Crystal  Space group  System  Theory  Remark  Result
β-Si3N4(0001) terminated with 6.0 OH nm⁻² and 6.0 NH nm⁻²  -  ordered monolayer of the silanetriol C12H12O3Si (O-H* + R-Si(OH)3 → O-Si(OH)2R* + H2O, R = biphenyl-4-yl), 4 molecules per nm², 2 per cell  rev-vdW-DF2  not checked against measurements; the silanes aren't cross-linked  reaction energy per molecule relative to the uncoated surface and gas-phase molecules (negative = favorable) -0.92 eV; energy change per unit area on reaction of the gas with the uncoated surface (negative if energy is released) -3.7 eV/nm²
monoclinic ZrO2, space group P21/c, with Al on 12.5% and Nb on 12.5% of cation sites  -  stress-free, one quasi-random Zr24Al4Nb4O64 cell  r²SCAN+rVV10  -  effective coordination number (ECN) of Al 5.2; mean bond length at Al sites 1.920 angstrom; effective coordination number (ECN) of Zr 6.5; mean bond length at Zr sites 2.127 angstrom; effective coordination number (ECN) of Nb 6.1; mean bond length at Nb sites 2.021 angstrom
IrSi  Pnma  interstitial Si  r²SCAN  not checked against measurements; the perfect crystal would probably distort at 0 K; the crystal distorts easily, so it may depend on the cell  ΔV_m (b axis) 0.9 Å³; Vineyard prefactor for migration along b 2.1 THz; modulus of the imaginary phonon frequency at the saddle-point configuration, jump along [010] 3.9 THz
amorphous InGaZnO_x (In/Ga/Zn molar ratio 1/4/1)  -  O atom (bonded to 1 In and 2 Ga; 2.71 Å from the defect) at interstitial H (charge -1; as H on metal; nearest metals Ga at 1.6 Å, Zn at 2.5 Å, Ga at 2.7 Å, In at 2.9 Å and In at 3.3 Å)  r²SCAN  such values missed their lab check; a learned potential made the glass; usually not the lowest form at this charge  ¹⁷O quadrupolar coupling constant C_Q 5.85 MHz; η_Q 0.70